First-principles data

2-atom Mg cluster on the bare (001) surface of tetragonal, β-Mo₂N-type W₂N, most stable three-dimensional or standing geometry; DFT-PBEsol (remark: the heaped form may be barely stable, or a saddle; the surface is metastable, as it has a lower form); shortest intracluster Mg–Mg distance: 3.08 Å; shortest bond length to surface N: 2.14 Å; Q_Bader of the cluster: 1.02 e; net spin magnetisation of the cluster by Hirshfeld partitioning: 0.0 μB; adhesion energy of the cluster to the support, without cluster relaxation energy (positive = attractive): 2.19 eV
reaction RhCp(CO)2* → Rh(CO)2* + (Cp)* on Rh(111) precovered with 7.6 CO per nm², slab cell with a surface area of 1.57 nm²; harmonic transition-state theory on r2SCAN+rVV10//rev-vdW-DF2 (remark: the same calculation in rev-vdW-DF2 missed its lab check on clean surfaces' barriers; DFT didn't follow the whole path; the slab's lower magnetic state isn't used; may be too fast, as any rise to the separated fragments isn't counted); log10(k1/s⁻¹), forward step, T = 200 °C: -1.7; log10(k1/s⁻¹), forward step, T = 300 °C: 0.7; log10(k1/s⁻¹), forward step, T = 400 °C: 2.5; decadic logarithm of the reactive sticking coefficient at 300 °C in the absence of blocking by the layer: 0.0
a-Si₂N₂O with 1.7 NH₂/nm², 3.4 OH/nm² and 3.4 NH/nm², surface N atom (bonded to 2 H, and to C of the adsorbate; 0.4 Å above the adsorbate-free surface's top heavy atom) beside reacted CO (turned into CH2NO (with NH2 from the slab, on Si)), θ = 0.85 nm⁻²; r2SCAN+rVV10 (remark: one small patch, and a learned potential made the glass; the surface is metastable, as it has a lower form; other products may be lower); bond distance R(N–H): 1.01 Å; N–C bond length to the adsorbate: 1.36 Å
pristine hexagonal La₂O₃(0001), surface O atom (bonded to 4 La; 1.0 Å below the adsorbate-free surface's top heavy atom) beside reacted acetylacetone (enol) (split into C5H7O2 (on La) and H (on O)), θ = 0.83 nm⁻²; r2SCAN on r2SCAN+rVV10 geometries (remark: other products may be lower); ground-state Bader charge of O: -1.35 e
reaction AlH3(N(CH3)3)* → AlH2(N(CH3)3)* + H* on Al-terminated Al3Ti(110) precovered with 6.4 I per nm², slab cell with a surface area of 1.4 nm²; harmonic transition-state theory on optB88-vdW//rev-vdW-DF2 (remark: the same calculation in rev-vdW-DF2 missed its lab check on clean surfaces' barriers; the layer has a lower arrangement that the search missed; any barrier to entering the layer is left out; may be too fast, as any rise to the separated fragments isn't counted); decadic logarithm of the reactive sticking coefficient at 300 °C in the absence of blocking by the layer: 0.0
zircon-type hafnium orthosilicate, P_{Si}–Va_{Hf}, charge -1, atom: Hf with 7 O at 1.96 to 2.22 Å, 3.6 Å from the defect; HSE06 ΔSCF on r2SCAN geometries (remark: such values missed their lab check, which had only other elements; the frozen core may make Hf's shifts 10 to 20% too large); Hf 4f binding energy shift with respect to the pristine bulk: -0.53 eV
mono-H-terminated Ge(110), one H per top-layer Ge, etch step (*Ge)(*GeH)2GeCl + Cl2(g) → (*GeH)2GeCl2 + *GeCl (Cl2 breaking the Ge-Ge back bond), 1.36 nm² slab cell; RPBE//r2SCAN+rVV10 (remark: not checked against measurements); reaction energy referenced to the separated reactants: -1.53 eV
a-GaZnO (Ga:Zn = 5:1), O atom (bonded to 3 Ga; 2.99 Å from the defect) at an O vacancy (charge 0; the missing O was bonded to 3 Ga; nearest metals Ga at 1.5 Å, Ga at 1.5 Å, Ga at 2.0 Å, Ga at 3.2 Å and Zn at 3.3 Å); DFT-r2SCAN (remark: not checked against measurements; a learned potential made the glass; with the core hole its sign may differ); ΔEB(O 1s, initial state) with respect to the pristine-film O average: -0.43 eV; defect-induced initial-state shift in the O 1s binding energy of the same atom: -0.70 eV